Simulation summary

[HSE06] Lu2WO6 (P2/c, No. 13): computed band-gap energy = 4.74 eV
[r2SCAN] Li8As2Te (Immm, No. 71): computed band-gap energy = 1.62 eV
[HSE06] Sm2InTe (Cmcm, No. 63) (remark: 4f levels left out): computed band-gap energy = 0.00 eV
[HSE06] ordered Mg0.5Zn0.5GeAs2 (I-4, No. 82): computed band-gap energy = 1.22 eV